Simulation summary

cubic V4PS8 (F-43m, No. 216) by r2SCAN meta-GGA => DOS within ~0.4 eV of EF 0.401 states/eV per atom, spin polarization near the Fermi level -54.54 %, largest local spin magnetic moment μ_spin 0.955 μB
Ni2GaP (P21/c), (010) surface, 8.4 Å film by DFT-LDA => DOS within ~0.2 eV of EF 0.583 states/eV per atom
cubic Ti4C3O (Pm-3m, No. 221) by WC => DOS within ~0.4 eV of EF 0.336 states/eV per atom
Cr3Si-type Nb3Sb, substitutional Zr on the Nb site, substituted fraction x = 1/24 by DFT (PBEsol) => DOS within ~0.4 eV of EF 0.808 states/eV per atom
rhombohedral BaNi4O8 (R-3m, No. 166), substitutional Bi on the Ni site (site 1 of 2), 25% Bi-doped by DFT (PBEsol) => DOS within ~0.4 eV of EF 0.220 states/eV per atom, spin polarization near the Fermi level 33.63 %, net spin magnetic moment per cell 3 μB, largest local spin magnetic moment μ_spin 0.706 μB
Sc2CrC2 (C2/m), (001) surface, 5.5 Å film by HSE03 => workfunction 3.01 eV
hexagonal Mg3La (P63/mmc, No. 194), (0001) surface plane, 5.2 Å thin film by sX-LDA => DOS within ~0.2 eV of EF 1.100 states/eV per atom
cubic Fr2NaTlCl6 (Fm-3m, No. 225), substitutional Li on the Na site, substituted fraction x = 1/4 by r2SCAN meta-GGA => cell parameter a 10.70 Å, average distance from the impurity site to the 6 nearest atoms 2.705 Å, change in average atomic volume -1.479 %